DFT results

* Ca2TiBiO6 in Fm-3m, using the Sr2TiBiO6 cell parameters: DFT (r2SCAN) density of states within about 0.2 eV of the Fermi level 0.187 states/eV per atom
* ordered Cd0.5Zn0.5O in P4/nmm, using the SnZnO2 cell parameters: rev-vdW-DF2 density of states within about 0.2 eV of the Fermi level 0.277 states/eV per atom
* Au3AgSb in P2/m, using the Au3InSb cell parameters: DFT (LDA) density of states within about 0.2 eV of the Fermi level 0.347 states/eV per atom
* ordered Hg0.75Cd0.25 in P63/mmc: DFT-PBE density of states within about 0.2 eV of the Fermi level 0.279 states/eV per atom
* AgIn2 in R3m: DFT-PBE density of states within about 0.2 eV of the Fermi level 0.426 states/eV per atom
* NbMoO5 in Amm2: DFT-PBEsol density of states within about 0.2 eV of the Fermi level 0.289 states/eV per atom, spin polarisation near the Fermi level 14.54 %, largest spin moment on one atom 0.458 μB
* NbWSe3Te in P3m1, (0001) in-plane biaxial strain of +2%: LAK density of states within about 0.2 eV of the Fermi level 0.514 states/eV per atom
* TiSeTe, 2D sheet: DFT (LDA) density of states within about 0.2 eV of the Fermi level 0.423 states/eV per atom
* PdNiSi2 in Pmn21, uniaxial [001] strain of +3%: DFT (r2SCAN) density of states within about 0.2 eV of the Fermi level 0.259 states/eV per atom
* PbGe7 in P3m1: DFT (LDA) density of states within about 0.2 eV of the Fermi level 0.147 states/eV per atom
* RhCo2 in P-3m1, (0001) in-plane biaxial strain of +2%: PBE+rVV10L density of states within about 0.2 eV of the Fermi level 1.150 states/eV per atom, spin polarisation near the Fermi level -8.10 %, largest spin moment on one atom 1.682 μB
* Sr2NbSnO6 in P4/mmm, at 6 GPa: DFT (r2SCAN) density of states within about 0.2 eV of the Fermi level 0.334 states/eV per atom
* LiSc in P4/nmm, 50% unlike-species pairs, P4/nmm ordering: DFT-PBEsol density of states within about 0.2 eV of the Fermi level 1.331 states/eV per atom, energy relative to the P4/nmm order with 17% unlike pairs 112.8 meV/atom
* Ba2NbZrO6 in P4/mmm: DFT-PBEsol density of states within about 0.2 eV of the Fermi level 0.217 states/eV per atom
* Si2As2O in I4/mmm: DFT-PBE density of states within about 0.2 eV of the Fermi level 0.237 states/eV per atom
* titanium diselenide (TiSe2) in P42/nmc, P = 2 GPa: DFT-PBEsol (remark: doubtful) density of states within about 0.2 eV of the Fermi level 0.288 states/eV per atom
* MoZr4N5 in Immm: DFT-PBEsol density of states within about 0.2 eV of the Fermi level 0.435 states/eV per atom
* Cd2SeTe in R-3m: revPBE+D3(BJ) density of states within about 0.2 eV of the Fermi level 0.296 states/eV per atom, mean Fermi velocity 4.574 10⁵ m/s
* ZrTiN2 in R-3m, +1.5% biaxial strain in the (0001) plane: DFT (r2SCAN) density of states within about 0.2 eV of the Fermi level 0.353 states/eV per atom
* Si5C3Ge2 in I-4m2, (001) in-plane biaxial strain of +1.6%: PBE+SOC density of states within about 0.2 eV of the Fermi level 0.191 states/eV per atom
* ordered NiZnSb0.5As0.5 in P4mm: DFT-PBE density of states within about 0.2 eV of the Fermi level 0.409 states/eV per atom
* Heusler MnFe2Si: DFT-PBE density of states within about 0.2 eV of the Fermi level 0.984 states/eV per atom, mean Fermi velocity 1.344 10⁵ m/s, spin polarisation near the Fermi level 97.55 %, largest spin moment on one atom 2.398 μB
* CrSi in P213: DFT-PBE density of states within about 0.2 eV of the Fermi level 1.046 states/eV per atom
* β-Sn-type indium antimonide, (001) in-plane biaxial strain of +1.6%: PBE+D3(BJ) density of states within about 0.2 eV of the Fermi level 0.426 states/eV per atom, mean Fermi velocity 11.72 10⁵ m/s, mean in-plane stress, positive in tension 2.102 GPa